{"compound": "Bi2Y2Ba2S (1 0 0)", "space_group": "#139", "system": "10.3 Å film", "method": "HSE12s", "remark": "doubtful: it includes the strain energy of another functional's geometry", "E_surf [J m⁻²]": 0.6}
{"compound": "Nb2Ti2ZrN5 (1 1 0)", "space_group": "#107", "system": "4.4 Å film", "method": "GGA-PBEsol", "E_surf [J m⁻²]": 1.5}